First-principles data

Compound & Space group & System & Functional & Remark & Binding energy of the solute–vacancy pair (positive values mean binding) [eV] \\
\hline
hafnium(III) nitride & Fm-3m & yttrium diffusion via vacancies, substitutional on the Hf site, paired with V_Hf & RPBE on r²SCAN geometries & not checked against measurements & 0.03 \\
titanium disilicide & Cmcm & palladium diffusion via vacancies, Si-site substitution plus Si vacancy, a < c < b cell convention & PBEsol on r²SCAN geometries & not checked against measurements & -0.21 \\
RuAl & Pm-3m & La migration by the vacancy mechanism, starting from La on Ru's site and a vacancy of Ru, whose lowest pair has La moved to Al's site & r2SCAN & not checked against measurements; the host rearranges differently round the pair and the lone vacancy & 0.95 \\
copper dialuminide & I4/mcm & cobalt diffusion via vacancies, from substitutional Co on the Al sublattice plus an Al vacancy, the most stable pair having Co on an Cu site & optB86b-vdW on r²SCAN geometries & not checked against measurements; the host rearranges differently round the pair and the lone vacancy & 0.59 \\